At the DFT (LDA) level, YP2O6F (I2_12_12_1, orthorhombic) shows a total magnetic moment per atom of 0.00 μ_B/atom.
According to DFT-r2SCAN, Na2Sb(AsF6)F6 (P312) has a total magnetic moment per atom of 0.00 μ_B/atom.
At the DFT-r2SCAN level, VO2F (Pna21) shows a total magnetic moment per atom of 0.00 μ_B/atom.
At the DFT-r2SCAN level, Nb3As2Se5 (Pm-3m, cubic) shows a total magnetic moment per atom of 0.00 μ_B/atom.
At the r2SCAN+rVV10 level, NaTlSb2S4 (C2, monoclinic) shows a total magnetic moment per atom of 0.00 μ_B/atom.
At the DFT-r2SCAN level, Li5La3 (P4/mmm, tetragonal) shows a total magnetic moment per atom of 0.00 μ_B/atom.
At the r2SCAN+rVV10 level, Hg3In2Te5Br2 (Imm2) shows a total magnetic moment per atom of 0.00 μ_B/atom.
At the DFT-r2SCAN level, LiCoAs (F-43m, cubic) shows a total magnetic moment per atom of 0.00 μ_B/atom.
At the r2SCAN+rVV10 level, chalcopyrite ZnGeSb2 shows a total magnetic moment per atom of 0.00 μ_B/atom.
At the DFT-r2SCAN level, TiMn2B4 (Immm, orthorhombic) shows a total magnetic moment per atom of 0.66 μ_B/atom.
According to r2SCAN+rVV10, Rb2SeBr2Cl4 (I4/mmm, tetragonal) has a total magnetic moment per atom of 0.00 μ_B/atom.
At the HSE06+D3 level, CuZn4AsTe3 (P63mc) shows a total magnetic moment per atom of 0.00 μ_B/atom.
According to DFT-r2SCAN, CsMoN2 (Fd-3m, cubic) has a total magnetic moment per atom of 0.00 μ_B/atom.
At the DFT-r2SCAN level, NdTaO4 (neodymium tantalate) (P2_1/c, monoclinic) (remark: 4f moments left out) shows a total magnetic moment per atom of 0.00 μ_B/atom.
According to r2SCAN+rVV10, orthorhombic SiSe2 (Ibam) has a total magnetic moment per atom of 0.00 μ_B/atom.
At the DFT-HSE06 level, Tl2HgSiS4 (I-42m, tetragonal) shows a total magnetic moment per atom of 0.00 μ_B/atom.
According to r2SCAN+rVV10, SrYSb (I4/mmm, tetragonal) (remark: the magnetic order is undecided) has a total magnetic moment per atom of 0.25 μ_B/atom.
According to DFT-r2SCAN, spinel MgRh2O4 (Fd-3m, cubic) has a total magnetic moment per atom of 0.00 μ_B/atom.
According to DFT-r2SCAN, Li2NiP2 (Immm, orthorhombic) has a total magnetic moment per atom of 0.00 μ_B/atom.
At the DFT-r2SCAN level, SnTe (tin telluride) (R-3m, rhombohedral) shows a total magnetic moment per atom of 0.00 μ_B/atom.
According to DFT-r2SCAN, Mg2RhP (P6_3/mmc, hexagonal) has a total magnetic moment per atom of 0.00 μ_B/atom.
According to DFT-r2SCAN, ScZr2TcGe2 (Immm) has a total magnetic moment per atom of 0.00 μ_B/atom.
At the DFT-r2SCAN level, LaPt3Al2 (P6/mmm, hexagonal) shows a total magnetic moment per atom of 0.00 μ_B/atom.
According to DFT-r2SCAN, Li2InSb (Fm-3m, cubic) has a total magnetic moment per atom of 0.00 μ_B/atom.
At the DFT-HSE06 level, Bi2CdGeO6 (Cc, monoclinic) shows a total magnetic moment per atom of 0.00 μ_B/atom.
According to r2SCAN+rVV10, LiH (lithium hydride) (P6_3/mmc, hexagonal) has a total magnetic moment per atom of 0.00 μ_B/atom.
At the DFT-r2SCAN level, TcAl3B8 (Fmmm, orthorhombic) shows a total magnetic moment per atom of 0.00 μ_B/atom.
According to DFT-r2SCAN, NbRu3H (Pm-3m) has a total magnetic moment per atom of 0.00 μ_B/atom.
According to DFT-PBEsol, CuAu-type TiHg (remark: the magnetic order is undecided) has a total magnetic moment per atom of 0.28 μ_B/atom.
At the DFT-r2SCAN level, AuInBi (F-43m) shows a total magnetic moment per atom of 0.00 μ_B/atom.
According to r2SCAN+rVV10, Bi2WO6 (bismuth tungstate) (I-42m, tetragonal) has a total magnetic moment per atom of 0.00 μ_B/atom.
At the DFT-r2SCAN level, TaSbO4 (C2/c, monoclinic) shows a total magnetic moment per atom of 0.00 μ_B/atom.